When O1-cobalt dioxide is calculated with r²SCAN+U+rVV10 and HSE06, the strongest infrared line is 602 cm-1, the strongest infrared line's intensity is 2186 km/mol, the total infrared intensity is 2238 km/mol and the highest polar longitudinal frequency is 732 cm-1.

We ran DFT-r2SCAN on Y2GeWO8 (space group I-4) and found that its strongest infrared line is 682 cm-1, its strongest infrared line's intensity is 2143 km/mol, its total infrared intensity is 10250 km/mol and its highest polar longitudinal frequency is 877 cm-1.

When Sr3SbAs (space group P21/c) is calculated with r²SCAN+rVV10 and r²SCAN, the strongest infrared line is 159 cm-1, the strongest infrared line's intensity is 245 km/mol, the total infrared intensity is 1111 km/mol and the highest polar longitudinal frequency is 192 cm-1.

When B₃H₁₂RbSr (space group Pna2₁, no. 33) is calculated with DFT-r2SCAN, the strongest infrared line is 2387 cm-1, the strongest infrared line's intensity is 937 km/mol, the total infrared intensity is 5550 km/mol and the highest polar longitudinal frequency is 2480 cm-1.

When B₅F₃O₇Sn (space group Cmc2₁, no. 36) is calculated with DFT-r2SCAN, the strongest infrared line is 1003 cm-1, the strongest infrared line's intensity is 2857 km/mol, the total infrared intensity is 14705 km/mol and the highest polar longitudinal frequency is 1484 cm-1.

We ran r²SCAN+rVV10 and r²SCAN on MgTe₂Zn (space group I4̄2d, no. 122) and found that its strongest infrared line is 256 cm-1, its strongest infrared line's intensity is 351 km/mol, its total infrared intensity is 808 km/mol and its highest polar longitudinal frequency is 282 cm-1.

We ran DFT-r2SCAN on Ba₉Ge₄O (space group I4/m, no. 87) and found that its strongest infrared line is 224 cm-1, its strongest infrared line's intensity is 1838 km/mol, its total infrared intensity is 6781 km/mol and its highest polar longitudinal frequency is 238 cm-1.

We ran DFT-r2SCAN on Bi₂Ca₂O₂Se₃ (space group C2/m, no. 12) and found that its strongest infrared line is 485 cm-1, its strongest infrared line's intensity is 1612 km/mol, its total infrared intensity is 6212 km/mol and its highest polar longitudinal frequency is 559 cm-1.